Computed values

According to Meep, on r2SCAN, GeSn2Ta5 (I4/mcm) (gap: HSE06) has a best focus (BF) difference between two pitches on the photomask of 5.4 nm and a dense-line contrast of the mask of 96.7 %.
According to an index that was given by hand, Al3Ru (I4/mmm) (gap: HSE06) (remark: with an index that was given by hand) has a best focus (BF) difference between two pitches on the photomask of 13.6 nm, a film thickness required to reach an optical density of 3 at 193 nm of 37 nm, a dense-line contrast of the mask of 90.4 %, an optical constant n of the film at a wavelength of 193 nm of 1.00 and a film extinction coefficient at 193 nm of 3.00.
At the Meep, on r2SCAN level, FePdP (P-62m) (gap: HSE06) shows a best focus (BF) difference between two pitches on the photomask of 5.3 nm and a dense-line contrast of the mask of 97.7 %.
At the Meep, on r2SCAN+D4 with the gap of HSE06 level, Ag4Li2Te3 (P-3m1) (gap: HSE06) shows a best focus (BF) difference between two pitches on the photomask of 8.7 nm and a dense-line contrast of the mask of 93.8 %.
At the Meep, on r2SCAN with the gap of HSE06 level, Au2PtSbSc3Si2 (Imm2) (gap: HSE06) shows a best focus (BF) difference between two pitches on the photomask of 6.2 nm and a dense-line contrast of the mask of 95.6 %.
At the Meep, on r2SCAN with the gap of HSE06 level, AsRh4Sc3Te3Ti (P-42m) (gap: HSE06) shows a best focus (BF) difference between two pitches on the photomask of 5.8 nm and a dense-line contrast of the mask of 96.3 %.
At the Meep, on r2SCAN level, O2TiW (Pmn21) (gap: HSE06) shows a best focus (BF) difference between two pitches on the photomask of 6.1 nm and a dense-line contrast of the mask of 96.9 %.
At the Meep, on PBEsol level, B4CaRe4 (P42/n) (gap: HSE06) shows a best focus (BF) difference between two pitches on the photomask of 6.0 nm and a dense-line contrast of the mask of 95.4 %.
According to Meep, on r2SCAN, B6OsReRu (Ama2) (gap: HSE06) has a best focus (BF) difference between two pitches on the photomask of 5.3 nm and a dense-line contrast of the mask of 95.3 %.
According to Meep, on r2SCAN, BiHf3 (I-4) (gap: HSE06) has a best focus (BF) difference between two pitches on the photomask of 7.1 nm and a dense-line contrast of the mask of 94.3 %.
According to an index that was given by hand, B4HfIr3 (P63/m) (gap: HSE06) (remark: with an index that was given by hand) has a best focus (BF) difference between two pitches on the photomask of 5.6 nm, a film thickness required to reach an optical density of 3 at 193 nm of 52 nm, a dense-line contrast of the mask of 96.7 %, an optical constant n of the film at a wavelength of 193 nm of 2.12 and a film extinction coefficient at 193 nm of 2.03.
At the an index that was given by hand level, Os2Si2Sr (I4/mmm) (gap: HSE06) (remark: with an index that was given by hand) shows a best focus (BF) difference between two pitches on the photomask of 13.5 nm, a film thickness required to reach an optical density of 3 at 193 nm of 57 nm, a dense-line contrast of the mask of 92.7 %, an optical constant n of the film at a wavelength of 193 nm of 1.00 and a film extinction coefficient at 193 nm of 1.99.